At the r²SCAN level, rhombohedral Al3Zr4C6 [R3m, no. 160] shows a formation energy of -0.71 eV per atom.